According to r2SCAN meta-GGA, TiNb8C6As4 (P2/m, monoclinic) has a formation energy from the elements of -0.63 eV atom⁻¹.
At the r2SCAN meta-GGA level, Nb7MoCo8Sn8 (F-43m, cubic) shows a total magnetic moment per atom of 0.00 μB/atom.